Compound  Symmetry  Case  Method  Remark  E_surf [J/m2]
ZrFe4Si2  Pnnm  (110) surface  r2SCAN  -  2.10
Co₂TaZr  P2₁/m  (0 0 1) surface plane, NSP calculation  PBEsol  -  2.04
AsLiMn  P4/nmm  (1 0 2) surface plane  r²SCAN+rVV10  -  0.85
FeMn₃Sc₂  Cmcm  (1 1 0) surface plane  r2SCAN  -  1.55
Ba₃I₃Sb  Pm3̄m  (1 0 0) surface plane  r2SCAN  perhaps lowered by a distortion  0.30
FeMoSi  Pnma  (1 0 1) surface plane  r2SCAN  -  2.67
Fe4In2O9  P-3c1  (01-12) surface  r2SCAN  -  1.20
LaMoO3  Pnma  (010) surface  r²SCAN+U  may be polar  1.75
Fe7Al  C2/m  (241) surface  r2SCAN  -  2.37
Cr₂SSe₂  P1̄  (3 2 1) surface plane  r²SCAN+rVV10  -  0.85
gamma-O₂Se  Pmc2₁  (1 0 0) surface plane  r²SCAN+rVV10  -  0.59
B₆Se  R3̄m  (022̄1) surface plane  r2SCAN  -  1.63